Simulation summary

Crystal; Space group; Method; Volume per atom [Å^3/atom]
TaNbN2; P-6; PBE; 11.5
Al4Cu3LiO8; No. 5; PBEsol; 11.3